Calculated properties

With transition-state theory on HSE06-D3(BJ)//r2SCAN+rVV10, we obtain for the reaction O-H* + HfI4 → O-HfI3* + HI at a full inhibitor layer of (dimethylamino)trimethylsilane (bound by SiMe3(NMe2) + H* → SiC3H9* + C2H7N; 2.5 per nm²), less one molecule per cell, on amorphous HfO2 with 6.7 OH per nm² (1.19 nm² cell, gas at 10 Pa) (remark: not checked against measurements; a higher saddle may lie on the way; a lower path may exist; from a constrained structure, not a true saddle; one patch of a glass that a learned potential made; the rate leaves out the wait in a deeper state, so may be far too fast; the top may be a constrained point on the way into the layer; with estimated vibrations) a log10(r_net / s⁻¹) per site at 150 °C, competing reactions neglected of 0.3 and a log10(r_net / s⁻¹) per site at 250 °C, competing reactions neglected of 2.7.